Computed values

With LAK, we obtain for orthorhombic CGeSiSn (Pmm2) (at 1.5 GPa) a density of states within about 0.2 eV of the Fermi level of 0.228 states/eV per atom and a mean Fermi velocity of 9.010 10⁵ m/s.

With DFT (PBEsol), we obtain for B2 nickel monoaluminide (Pm-3m) (+1.5% biaxial strain in the (001) plane) a density of states within about 0.2 eV of the Fermi level of 0.419 states/eV per atom, a mean Fermi velocity of 7.303 10⁵ m/s and a mean in-plane stress, positive in tension of 2.463 GPa.

With DFT (PBE), we obtain for tetragonal BiCuF6Na2 (P4/mmm) a density of states within about 0.2 eV of the Fermi level of 0.129 states/eV per atom.

Calculations on Ba2PtCdC6 (Fm-3m) with DFT (r2SCAN) yield a density of states within about 0.2 eV of the Fermi level of 1.037 states/eV per atom.

Calculations on CrB4 (Immm) (+3% biaxial strain in the (010) plane, other dimensions held) with DFT (PBEsol) yield a density of states within about 0.2 eV of the Fermi level of 0.121 states/eV per atom, an energy relative to the unstrained cell of 31.17 meV/atom and a mean in-plane stress, positive in tension of 22.06 GPa.

With DFT (PBEsol), we obtain for orthorhombic CdNb (Pmma) (+0.5% biaxial strain in the (001) plane) a density of states within about 0.2 eV of the Fermi level of 0.791 states/eV per atom, a mean Fermi velocity of 3.765 10⁵ m/s, an energy relative to the unstrained cell of 0.559 meV/atom and a mean in-plane stress, positive in tension of 1.236 GPa.

With DFT (PBEsol), we obtain for tetragonal ClCu2F (P4/mmm) (at 2 GPa) (remark: doubtful) a density of states within about 0.2 eV of the Fermi level of 0.048 states/eV per atom.

Calculations on hexagonal LuNi5 (P6/mmm) (-1% uniaxial strain along [1-100]) with DFT (PBEsol) yield a density of states within about 0.2 eV of the Fermi level of 1.044 states/eV per atom, a spin polarisation near the Fermi level of -34.25 % and a largest spin moment on one atom of 0.376 μB.